DFT results

Within ωB97M-V//PBE0-D3(BJ), gaseous Fe(mmp)2 (mmp: 1-methoxy-2-methyl-2-propoxo) is found to have a ground-state spin multiplicity of 5. Within HSE, an As dangling bond (backed by one As, one Ga and one In) with O in place of the As near the interface of Al2O3 on As-terminated In0.5Ga0.5As(001) (distance from interface 1 0.9 Å, within In0.5Ga0.5As, upper (001) face ending in As and adjoining Al2O3) (remark: one site in one model; one charge is only metastable; the defect moves or rebonds away from this site; its depth differs with its charge; this method missed its lab check) is found to have a defect transition level (+2/+1) above EV of In0.5Ga0.5As of -1.20 eV. the gas-phase ion-pair formation e⁻ + RuOBr → RuO⁺ + Br⁻ + e⁻ was studied in ωB97M-V//ωB97X-D3(BJ) (remark: not checked against measurements; a ground state's spin is unsure), where its Eth (thermochemical, 0 K) equals 8.15 eV. Within PBE0-D3(BJ)//ωB97X-D3(BJ), the gas-phase reaction Hf(CH3O)3Cp + cyclo[OSiH2OSiH2OSiH2] → Hf(OSiH2OSiH2OSiH2OCH3)(CH3O)2Cp (second reactant: a molecular model of a siloxane ring of three Si; surface modeled: silica) (remark: not checked against measurements; the new group bends back onto the metal, which a surface may not allow; a species has a lower, rearranged form; the bond is only partly broken in the product) is found to have an enthalpy change from reactants to products at 298 K of -52.2 kJ/mol. Within CCSD(T)//ωB97X-D3(BJ), the gas-phase dissociative electron attachment e⁻ + SiCl(NCO) → SiCl⁻ + NCO (remark: not checked against measurements) is found to have an Eth (thermochemical, 0 K) of 3.50 eV. Within LAK on r2SCAN geometries, a Ga atom (bonded to 4 O; 3.42 Å from the defect) at an O vacancy (charge 0; the missing O was bonded to 1 In, 1 Ga and 2 Zn; nearest metals Ga at 1.4 Å, Zn at 1.4 Å, In at 2.5 Å, Zn at 2.7 Å and Zn at 3.4 Å) in amorphous 1:3:2 indium-gallium-zinc oxide (remark: such values missed their lab check; a learned potential made the glass) is found to have a gallium-71 quadrupolar coupling C_Q of 13.9 MHz. Within ωB97M-V//ωB97X-D3(BJ), the gas-phase dissociation GaMe3(NCMe)⁻ → GaMe2(NCMe)⁻ (as loosely held pieces) + CH3 (NCMe: acetonitrile) (remark: not checked against measurements) is found to have a ΔE of dissociation at 0 K of 2.38 eV. An inhibitor layer of benzotriazole (bound by benzotriazole → C6H4N3* + ½ H2) on bare Cu(111) (1.48 nm² cell) was studied in optB88-vdW//r2SCAN+rVV10 (remark: r2SCAN+rVV10 missed its lab check on layers' densities and losses), where its differential reaction energy per molecule between coverages of 0 and 0.7 nm⁻² equals -0.81 eV, its differential reaction energy per molecule between coverages of 0.7 and 1.3 nm⁻² equals -1.06 eV, its differential reaction energy per molecule between coverages of 1.3 and 2 nm⁻² equals -1.14 eV, its differential reaction energy per molecule between coverages of 2 and 2.7 nm⁻² equals -1.17 eV, its differential reaction energy per molecule between coverages of 2.7 and 3.4 nm⁻² equals -1.26 eV and its differential reaction energy per molecule between coverages of 3.4 and 4 nm⁻² equals -1.35 eV. Within B2GP-PLYP-D3(BJ)//ωB97X-D3(BJ), the gas-phase dissociative electron attachment e⁻ + NHSiMe3 → (CH3)2SiNH⁻ + CH3 (parent molecule: trimethylsilylaminyl radical) (remark: not checked against measurements) is found to have an Eth (thermochemical, 0 K) of 1.67 eV. the gas-phase dissociation GeMe2(OMe) → GeMe(OMe) + CH3 was studied in r2SCAN-D4//ωB97X-D3(BJ) (remark: not checked against measurements), where its bond dissociation energy (BDE) at 0 K equals 1.51 eV. one Mo atom on free-standing monolayer 1H-MoTe2 with one Mo vacancy (at the transition state for crossing the sheet) was studied in r2SCAN+rVV10, where its out-of-plane distance from the centre plane of the sheet equals 2.13 Å, its Bader charge on the Mo atom equals 0.67 e, its Hirshfeld magnetic moment of Mo equals 2.85 μ_B, its net magnetic moment (spin) equals 2 μ_B, its shortest Mo–Te distance d_min equals 2.58 Å and its energy required to deform the sheet equals 1.32 eV. Ti2Ga3 in P4/m (r2SCAN-relaxed structure) was studied in PBEsol + Boltzmann transport with a constant mean free path (remark: not checked against measurements), where its transverse orbital magnetoresistance Δρ/ρ at Bλ = 100 T nm (averaged over three axes) equals 2.2 %, its transverse orbital magnetoresistance Δρ/ρ at Bλ = 1000 T nm (averaged over three axes) equals 57 %, its longitudinal orbital MR ratio [ρ(B) − ρ(0)]/ρ(0) at Bℓ = 100 T nm, three-axis mean equals 0.84 % and its longitudinal orbital MR ratio [ρ(B) − ρ(0)]/ρ(0) at Bℓ = 1000 T nm, three-axis mean equals 20 %. Within ωB97M-V//PBE0-D3(BJ), gaseous Ru(EtCp)2 is found to have a ground-state spin multiplicity of 1. the aqueous cleavage of the Si-O bond of Si(OH)2-O in the ring Si(OH)2O(SiH2O)2 (a cluster model of strained SiO2) by water (associative reaction in pure water with 3 more waters included explicitly) was studied in r2SCAN-D4/SMD//B3LYP-D4 (remark: this method missed its lab check; in ωB97M-V/SMD it lies below a neighboring minimum, so is no barrier from that side), where its TS2 free energy vs. free reactants (2 H transfers, 25 °C) equals 63.3 kJ/mol and its Gibbs free energy of TS3 (Si-O bond cleavage and H transfer) relative to the separated reactants at 25 °C equals 67.8 kJ/mol. Within RPBE, the Al adatom on Al-terminated D513 Ni2Al3(0001) (ideal cut, lowest-energy termination) (remark: the same calculation in r2SCAN missed its lab check on pure metals' adatoms; this ideal face wouldn't be stable in equilibrium) is found to have a migration activation energy of 0.57 eV. Within r2SCAN-D4//ωB97X-D3(BJ), the gas-phase dissociative ionization e⁻ + CF3C≡CF → CF3⁺ + C2F + 2 e⁻ (parent molecule: tetrafluoropropyne) is found to have an Eth (thermochemical, 0 K) of 14.18 eV. The 12 O atoms (those within 4 Å of the defect) at an O vacancy (charge +2; the missing O was bonded to 1 In, 1 Ga and 1 Zn; nearest metals In at 2.6 Å, Zn at 2.7 Å, Zn at 2.8 Å, Ga at 2.9 Å and In at 3.1 Å) in amorphous InGaZnO4 quenched at 270 K/ps was studied in r²SCAN (remark: not checked against measurements; a learned potential made the glass; includes a lasting rearrangement of the glass; without the cell's charged background, about 0.2 eV higher per unit of positive charge), where its mean initial-state O 1s core-level shift (CLS) in binding energy vs. the same atoms without the defect equals 0.24 eV. Within r²SCAN, the Ni vacancy on Ni/Si-terminated fluorite NiSi2(331) (unreconstructed, termination with the lowest surface energy) (remark: not checked against measurements; its lowest form is Si vacancy plus Si on Ni's site; a lower path may exist; this ideal face wouldn't be stable in equilibrium) is found to have a harmonic TST attempt frequency for the [-110] hop of 170 THz and a magnitude of the imaginary mode frequency at the saddle point for the hop along [-110] of 3.1 THz. the gas-phase reaction SiCl(CH3)3 + cyclo[OSiH2OSiH2] → Si(CH3)3(OSiH2OSiH2Cl) (second reactant: a molecular model of a siloxane ring of two Si; surface modeled: silica) was studied in transition-state theory with Eckart tunneling on r2SCAN-D4//ωB97X-D3(BJ) (remark: not checked against measurements), where its log10 of the high-pressure-limit rate constant (cm³ molecule⁻¹ s⁻¹) at 100 °C equals -24.7, its log10 of the high-pressure-limit rate constant (cm³ molecule⁻¹ s⁻¹) at 200 °C equals -22.6, its log10 of the high-pressure-limit rate constant (cm³ molecule⁻¹ s⁻¹) at 300 °C equals -21.2 and its log10 of the high-pressure-limit rate constant (cm³ molecule⁻¹ s⁻¹) at 400 °C equals -20.2. 4H-SiC (P63mc) with As on 1.56% of the Si sites (7.6×10²⁰ cm⁻³) (periodic array of neutral dopants, site beside 4 C (quasi-cubic), at the undoped r2SCAN lattice, site symmetry 3m, no spin-orbit coupling) was studied in HSE06 on r2SCAN geometries (remark: this method missed its lab check; another form is close in energy, and other methods may prefer it), where its calculated ΔEg (undoped host, same electron density, jellium background) equals -0.026 eV, its optical mass of the pristine host at the same free-electron density with compensating jellium equals 0.408 m_e and its bare plasma frequency ωp of the dopant-free host with equally many electrons in jellium equals 1.60 eV. Interstitial C (C_i) diffusion in AuAl2 in Fm-3m (p(CH4) = p(H2) = 1 bar, assuming a dilute solution and no compound formation) was studied in r2SCAN+rVV10 + harmonic transition-state theory on rescaled r2SCAN geometries and vibrations (remark: not checked against measurements), where its common logarithm of the permeability coefficient in atoms per metre per second at 100 °C equals -37.9, its common logarithm of the permeability coefficient in atoms per metre per second at 400 °C equals -8.2 and its common logarithm of the permeability coefficient in atoms per metre per second at 800 °C equals 5.8. B on Mg's site in MgO in Fm-3m (charge -1, B relaxed off the site, no free-carrier scattering, 1e20 defects/cm³, 300 K, relaxation-time approximation) was studied in PBEsol (partly with r2SCAN force constants) + T-matrix and Boltzmann transport (remark: the same calculation in r2SCAN missed its lab check on dopants that give free carriers; the defect's scattering is probably a little low), where its frequency below which phonons carry 50% of the heat equals 5.8 THz and its phonon mean free path at 50% cumulative thermal conductivity equals 23 nm. Within r2SCAN+rVV10, scandium-doped wurtzite Zn0.67Mg0.33O (4.17% of the cation sites) with 2.08% compensating cation vacancies (cell and ions relaxed to zero stress, single Zn29Mg16Sc2O48 SQS cell) (remark: not checked against measurements; functionals disagree widely) is found to have a kt^2 of 20.7 %. Within r²SCAN, Sn_Si in hafnon (HfSiO4) is found to have a Q_Bader(Sn), q = 0 of 2.49 e and a Q_Bader(Sn), q = -2 of 1.44 e.